{"compound": "pristine Cu(111)", "system": "reaction Ru(acac)3 → C15H20O6Ru* + H* (by C-H scission; Ru(acac)3 = tris(acetylacetonato)ruthenium), 1.48 nm² supercell, gas pressure 10 Pa", "method": "transition-state theory on rev-vdW-DF2//r²SCAN+rVV10", "remark": "this method missed its lab check on sticking probabilities; a lower, reacted state exists; assumes that the H is carried off; with estimated vibrations", "lg(r_net / s⁻¹) per site, competing pathways excluded, T = 150 °C": -7.5, "lg(r_net / s⁻¹) per site, competing pathways excluded, T = 250 °C": -6.9, "lg(r_net / s⁻¹) per site, competing pathways excluded, T = 350 °C": -6.5, "lg(r_net / s⁻¹) per site, competing pathways excluded, T = 450 °C": -6.2}
{"compound": "a-HfO2 with an OH site density of 6.7 sites/nm²", "system": "reaction O-H* + HfCpCl3 → O-Hf(C5H5)Cl2* + HCl (HfCpCl3 = trichloro(cyclopentadienyl)hafnium) at a full inhibitor layer of aniline (bound by aniline + OH* → C6H6N* + H2O; 4.2 per nm²), 1.19 nm² supercell, gas pressure 10 Pa", "method": "transition-state theory on HSE06-D3(BJ)//r²SCAN+rVV10", "remark": "not checked against measurements; a higher saddle may lie on the way; from a constrained structure, not a true saddle; one patch of a glass that a learned potential made; the products lie above the transition state; with estimated vibrations", "lg(r_net / s⁻¹) per site, competing pathways excluded, T = 150 °C": -26.1, "lg(r_net / s⁻¹) per site, competing pathways excluded, T = 250 °C": -21.5, "lg(r_net / s⁻¹) per site, competing pathways excluded, T = 350 °C": -18.5}
{"compound": "clean (100) surface of TiN", "system": "reaction Ru(tmm)(CO)3 → Ru(tmm)(CO)2* + CO* (Ru(tmm)(CO)3 = tricarbonyl(trimethylenemethane)ruthenium) at a full inhibitor layer of butylsilane (bound by SiH3(nBu) → SiC4H11* + ½ H2; 5.6 per nm²), 1.78 nm² supercell, gas pressure 10 Pa", "method": "transition-state theory on r²SCAN+rVV10", "remark": "not checked against measurements; from a constrained structure, not a true saddle; its electronic state is in doubt; the final products' energy is unknown; with estimated vibrations", "lg(r_net / s⁻¹) per site, competing pathways excluded, T = 150 °C": -64.8, "lg(r_net / s⁻¹) per site, competing pathways excluded, T = 250 °C": -52.9, "lg(r_net / s⁻¹) per site, competing pathways excluded, T = 350 °C": -44.8}
{"compound": "pristine W(110)", "system": "reaction Zr(NMe2)4 → C8H23N4Zr* + H* (by C-H scission; Zr(NMe2)4 = tetrakis(dimethylamido)zirconium) at a full inhibitor layer of butanethiol (bound by BuSH → C4H9S* + ½ H2; 6.1 per nm²), less one molecule per cell,, 1.48 nm² supercell, gas pressure 10 Pa", "method": "transition-state theory on r²SCAN+rVV10", "remark": "not checked against measurements; from a constrained structure, not a true saddle; the final products' energy is unknown; the reference layer relaxed to a lower form; with estimated vibrations", "lg(r_net / s⁻¹) per site, competing pathways excluded, T = 150 °C": -45.0, "lg(r_net / s⁻¹) per site, competing pathways excluded, T = 250 °C": -37.8, "lg(r_net / s⁻¹) per site, competing pathways excluded, T = 350 °C": -32.8}
{"compound": "a-SiO2 with an OH site density of 4.1 sites/nm²", "system": "reaction [C4H12NSi]* + CoCp(CO)2 → [C4H12NSi]Co(C5H5)(CO)* + CO (CoCp(CO)2 = dicarbonyl(cyclopentadienyl)cobalt) at a full inhibitor layer of bis(dimethylamino)dimethylsilane (bound by SiMe2(NMe2)2 + H* → SiC4H12N* + C2H7N; 2.1 per nm²), 1.45 nm² supercell, gas pressure 10 Pa", "method": "transition-state theory on optB88-vdW//r²SCAN+rVV10", "remark": "not checked against measurements; one patch of a glass that a learned potential made; the slab has a lower form; with estimated vibrations", "lg(r_net / s⁻¹) per site, competing pathways excluded, T = 150 °C": -16.0, "lg(r_net / s⁻¹) per site, competing pathways excluded, T = 250 °C": -13.0, "lg(r_net / s⁻¹) per site, competing pathways excluded, T = 350 °C": -11.0}